Computed values

compound & case & method & remark & result \\
\hline
gaseous Zn(dmae)2 & name: bis(2-dimethylaminoethoxo)zinc & ωB97M-V//ωB97X-D3(BJ) & not checked against measurements & vertical ionization energy 8.17 eV; adiabatic IP (cation undergoes rearrangement) 7.40 eV \\
gaseous PhNMe2 & name: N,N-dimethylaniline & B2GP-PLYP-D3(BJ)//ωB97X-D3(BJ) & spin-contaminated & vertical ionization energy 7.38 eV; ionization energy (adiabatic) 7.21 eV \\
gaseous TiCpCl3 & name: trichloro(cyclopentadienyl)titanium & r2SCAN-D4//ωB97X-D3(BJ) & not checked against measurements & vertical ionization energy 9.32 eV; ionization energy (adiabatic) 9.04 eV; EA (vertical) 1.38 eV; adiabatic electron affinity (AEA) 1.89 eV; vertical electron detachment energy of the anion 2.13 eV \\
gaseous AgCl(PH3) & name: chloro(phosphine)silver & r2SCAN-D4//ωB97X-D3(BJ) & not checked against measurements & vertical ionization energy 9.36 eV; ionization energy (adiabatic) 9.32 eV; EA (vertical) 0.25 eV; adiabatic electron affinity (AEA) 0.52 eV; vertical electron detachment energy of the anion 1.20 eV \\
gaseous Ge(O)Me2 & name: dimethyloxogermanium & r2SCAN-D4//ωB97X-D3(BJ) & not checked against measurements & vertical ionization energy 8.97 eV; ionization energy (adiabatic) 8.70 eV; adiabatic electron affinity (AEA) 0.78 eV; vertical electron detachment energy of the anion 1.60 eV \\
gaseous Zr(NH2)2(NMe2)2 & name: diamidobis(dimethylamido)zirconium & r2SCAN-D4//ωB97X-D3(BJ) & not checked against measurements & vertical ionization energy 7.17 eV; ionization energy (adiabatic) 6.63 eV \\
gaseous InH3(SMe2) & name: (dimethyl sulfide)trihydridoindium & PBE0-D3(BJ)//ωB97X-D3(BJ) & not checked against measurements & vertical ionization energy 9.31 eV; adiabatic electron affinity (anion is a weakly bound complex of fragments) 0.26 eV; VDE (anion optimizes to a loose complex of fragments) 3.61 eV \\
gaseous PMe2 & name: dimethylphosphorus & CCSD(T)//ωB97X-D3(BJ) & not checked against measurements & vertical ionization energy 8.14 eV; ionization energy (adiabatic) 7.95 eV; EA (vertical) 0.53 eV; adiabatic electron affinity (AEA) 0.63 eV; vertical electron detachment energy of the anion 0.64 eV \\
gaseous Ir(MeCp) & name: (methylcyclopentadienyl)iridium & r2SCAN-D4//ωB97X-D3(BJ) & not checked against measurements; an electronic state is unsure & vertical ionization energy 6.50 eV \\
gaseous HfCp2(NH2) & name: amidobis(cyclopentadienyl)hafnium & r2SCAN-D4//ωB97X-D3(BJ) & not checked against measurements & vertical ionization energy 5.43 eV; ionization energy (adiabatic) 5.40 eV \\
gaseous Sn(OH)(OiPr) & name: hydroxo(isopropoxo)tin & B2GP-PLYP-D3(BJ)//ωB97X-D3(BJ) & not checked against measurements & vertical ionization energy 9.49 eV; ionization energy (adiabatic) 8.88 eV; EA (vertical) 0.33 eV; adiabatic electron affinity (AEA) 0.57 eV; vertical electron detachment energy of the anion 0.93 eV \\
gaseous TeMe & name: methyltellurium & B2GP-PLYP-D3(BJ)//ωB97X-D3(BJ) & not checked against measurements & vertical ionization energy 8.29 eV; ionization energy (adiabatic) 8.30 eV; EA (vertical) 1.57 eV; adiabatic electron affinity (AEA) 1.60 eV; vertical electron detachment energy of the anion 1.62 eV \\
gaseous InMe(nBu) & name: butyl(methyl)indium & B2GP-PLYP-D3(BJ)//ωB97X-D3(BJ) & not checked against measurements & vertical ionization energy 6.50 eV; ionization energy (adiabatic) 5.50 eV; EA (vertical) 0.78 eV; adiabatic electron affinity (AEA) 1.27 eV; vertical electron detachment energy of the anion 1.47 eV \\
gaseous ZrS2 & name: zirconium disulfide & CCSD(T)//ωB97X-D3(BJ) & not checked against measurements & vertical ionization energy 8.39 eV; ionization energy (adiabatic) 8.07 eV; EA (vertical) 2.04 eV; adiabatic electron affinity (AEA) 2.18 eV; vertical electron detachment energy of the anion 2.22 eV \\
gaseous SiMe3(NHtBu) & name: (tert-butylamino)trimethylsilane & ωB97M-V//ωB97X-D3(BJ) & not checked against measurements & vertical ionization energy 8.31 eV; ionization energy (adiabatic) 7.85 eV \\
gaseous GaH2(NHtBu) & name: (tert-butylamido)dihydridogallium & CCSD(T)//ωB97X-D3(BJ) & - & vertical ionization energy 8.74 eV \\
gaseous Rh(C5Me5) & name: (pentamethylcyclopentadienyl)rhodium & r2SCAN-D4//ωB97X-D3(BJ) & not checked against measurements & vertical ionization energy 5.60 eV; ionization energy (adiabatic) 5.43 eV; EA (vertical) 0.73 eV; adiabatic electron affinity (AEA) 0.76 eV; vertical electron detachment energy of the anion 0.79 eV \\
gaseous IrO2(OH)2 & name: dihydroxodioxoiridium & ωB97M-V//ωB97X-D3(BJ) & not checked against measurements; unsure, as CCSD(T) disagrees & vertical ionization energy 9.86 eV; ionization energy (adiabatic) 9.56 eV; adiabatic electron affinity (AEA) 2.99 eV \\
gaseous RhOF2 & name: difluorooxorhodium & B2GP-PLYP-D3(BJ)//ωB97X-D3(BJ) & not checked against measurements & vertical ionization energy 11.83 eV; EA (vertical) 2.23 eV; adiabatic electron affinity (AEA) 3.01 eV \\
gaseous PbI4 & name: lead tetraiodide & CCSD(T)//ωB97X-D3(BJ) & not checked against measurements & vertical ionization energy 9.52 eV; ionization energy (adiabatic) 9.05 eV; adiabatic electron affinity (AEA) 3.60 eV \\
gaseous MoCp(CO)3 & name: tricarbonyl(cyclopentadienyl)molybdenum & ωB97M-V//ωB97X-D3(BJ) & spin-contaminated & vertical ionization energy 7.64 eV \\
gaseous SbFBr & name: bromofluoroantimony & B2GP-PLYP-D3(BJ)//ωB97X-D3(BJ) & not checked against measurements & vertical ionization energy 8.35 eV; ionization energy (adiabatic) 8.29 eV; EA (vertical) 1.43 eV \\
gaseous C2F & name: fluoroethynyl radical & r2SCAN-D4//ωB97X-D3(BJ) & not checked against measurements & vertical ionization energy 11.20 eV; EA (vertical) 2.85 eV; vertical electron detachment energy of the anion 3.29 eV \\
gaseous InCl(OMe) & name: chloro(methoxo)indium & PBE0-D3(BJ)//ωB97X-D3(BJ) & not checked against measurements & vertical ionization energy 8.66 eV; ionization energy (adiabatic) 7.80 eV; EA (vertical) 2.25 eV; adiabatic electron affinity (AEA) 2.86 eV; vertical electron detachment energy of the anion 3.24 eV \\
gaseous GeH2Br2 & name: dibromogermane & B2GP-PLYP-D3(BJ)//ωB97X-D3(BJ) & - & vertical ionization energy 10.54 eV \\
gaseous SiHFClBr & name: bromochlorofluorosilane & r2SCAN-D4//ωB97X-D3(BJ) & this method's mean absolute error is over its lab check's limit & vertical ionization energy 11.10 eV \\
gaseous CrOF & name: fluorooxochromium & B2GP-PLYP-D3(BJ)//ωB97X-D3(BJ) & not checked against measurements; spin-contaminated & vertical ionization energy 10.02 eV; ionization energy (adiabatic) 9.52 eV; EA (vertical) 1.55 eV; adiabatic electron affinity (AEA) 1.82 eV; vertical electron detachment energy of the anion 1.90 eV \\
gaseous HfCp2Cl & name: chlorobis(cyclopentadienyl)hafnium & r2SCAN-D4//ωB97X-D3(BJ) & not checked against measurements & vertical ionization energy 6.05 eV; ionization energy (adiabatic) 6.00 eV; EA (vertical) 0.20 eV; adiabatic electron affinity (AEA) 0.44 eV; vertical electron detachment energy of the anion 0.53 eV \\
gaseous SnI & name: tin monoiodide & PBE0-D3(BJ)//ωB97X-D3(BJ) & not checked against measurements & vertical ionization energy 7.02 eV; ionization energy (adiabatic) 7.02 eV; adiabatic electron affinity (AEA) 1.52 eV \\
gaseous Ga(OEt) & name: ethoxogallium & B2GP-PLYP-D3(BJ)//ωB97X-D3(BJ) & not checked against measurements & vertical ionization energy 9.24 eV; ionization energy (adiabatic) 8.97 eV \\
gaseous MoCl(CO) & name: carbonylchloromolybdenum & CCSD(T)//ωB97X-D3(BJ) & not checked against measurements & vertical ionization energy 8.52 eV; ionization energy (adiabatic) 8.05 eV; EA (vertical) 1.13 eV; adiabatic electron affinity (AEA) 1.47 eV; vertical electron detachment energy of the anion 1.79 eV \\
gaseous SnFBr & name: bromofluorotin & B2GP-PLYP-D3(BJ)//ωB97X-D3(BJ) & not checked against measurements & vertical ionization energy 10.26 eV; ionization energy (adiabatic) 10.13 eV; EA (vertical) 1.18 eV; adiabatic electron affinity (AEA) 1.39 eV; vertical electron detachment energy of the anion 1.51 eV \\